Computed values

According to CCSD(T)//ωB97X-D3(BJ), gaseous ZnH(NHtBu) (name: (tert-butylamido)hydridozinc) (remark: not checked against measurements) has a VIE of 8.13 eV and an adiabatic ionization energy (AIE) of 7.94 eV.

According to ωB97M-V//ωB97X-D3(BJ), gaseous Ni(vtms)(CO)3 (name: tricarbonyl(vinyltrimethylsilane)nickel) (remark: not checked against measurements; the double hybrid and the other functionals disagree) has a VIE of 7.52 eV, an adiabatic ionization energy (AIE) of 6.99 eV, an adiabatic electron affinity EA_ad (anion undergoes rearrangement) of 0.10 eV and a VDE of the rearranged anion of 1.15 eV.